Crystal  Case  Functional  Remark  Formation energy (against SiH4(g) and H2(g)) [eV]  Change in adsorption energy from the clean surface (positive if weaker) [eV]
SiH3SiHSiH3 adsorbed on Co/Si-terminated CoSi(100) precovered with 4.3 PF3 per nm²  1.17 nm² cell  optB88-vdW//rev-vdW-DF2  the same calculation in rev-vdW-DF2 missed its lab check on clean surfaces; an adsorbate has partly split  -0.45  2.62